{"compound": "Dy3Rh3Ga8", "space_group": "Immm", "method": "r2SCAN", "elastic stiffness constant C11 [GPa]": 186, "elastic stiffness constant C12 [GPa]": 75.4, "elastic stiffness constant C13 [GPa]": 67.8, "elastic stiffness constant C22 [GPa]": 155, "elastic stiffness constant C23 [GPa]": 78.7, "elastic stiffness constant C33 [GPa]": 175}